Within PBE+U, sodium yttrium nickel fluoride (NaYNi₂F₈) (I422) is found to have a cell volume per atom of 12.6 Å³/atom.

lanthanum iron boride (LaFe₃B) (Imma) was studied in DFT-PBE, where its cell volume per atom equals 15.1 Å³/atom.

Within PET-MAD-S 1.6 (machine-learned potential), CaCo2Ge2 (I4/mmm) is found to have a cell volume per atom of 16.0 Å³/atom.

Within PET-OMAD-S (machine-learned potential), BaCuSnO4 (I4mm) (at 5 GPa) is found to have a cell volume per atom of 13.0 Å³/atom.